Simulation summary

[HSE06+D3(BJ)] trigonal ordered HfTaS0.5Se3.5 (P3m1, no. 156), Sc on the Ta site (next to 3 S and 3 Se), 1 in 6 (remark: doubtful: it includes the strain energy of another functional's geometry): substitutional energy = -2.77 eV
[vdW-DF-cx] cubic perovskite SrSiO3, Ba on the Sr site, 1 in 8: substitutional energy = 1.14 eV